[the study of adsorption in HSE06+D4 (starting from r2SCAN's structures)] GaAl3P4 [P-43m], (100) surface (remark: at this coverage): H adsorption energy (HSE06+D4) = 0.59 eV
[HSE06] Sn15TiSr16O48 [No. 87]: theoretical electronic band gap E_g with SOC included = 3.78 eV, volumetric mass density = 6.34 g/cc, decomposition energy (negative if stable) = 9 meV per atom
[r2SCAN] barium metasilicate [No. 14]: theoretical E_g = 5.5 eV
[r2SCAN+rVV10] Pb3Sc5 [No. 193], spin polarization neglected: volumetric mass density = 7.33 g/cc, cohesive energy per atom = 4.41 eV per atom, Fermi-level density of states = 0.621 per eV per atom
[r2SCAN+rVV10] Sc5GeTe4 [No. 166]: shear modulus = 43 GPa, Young's modulus of elasticity = 108 GPa
[r2SCAN] CaCdO2 [R-3m]: K_0 = 131 GPa
[r2SCAN+rVV10] PtNb2Te6 [No. 12]: magnetic moment = 0.0 μ_B/atom
[r2SCAN] AlSiTe3 [No. 162]: K_0 = 21 GPa